First-principles data

formula  symmetry  functional  density [g/cm³]  cohesive energy [eV/atom]
PbTi2SnW2O12  P1  r²SCAN  7.32  6.10